First-principles data

Ni2GeO4 (nickel orthogermanate) (space group Fd-3m), at 12 GPa / r²SCAN+rVV10 / cell volume per atom 9.4 Å³/atom